Computed values

1. zinc-blende InAs in F-43m, Er on In's site, neutral: r²SCAN (remark: the host's gap nearly or wholly closes in this functional) onsite force constant Φ_ii of the erbium atom along any direction 9.4 eV/Å²
2. C in Fd-3m, Er on C's site, charge -1: r²SCAN onsite force constant Φ_ii of the erbium atom along any direction 41.1 eV/Å²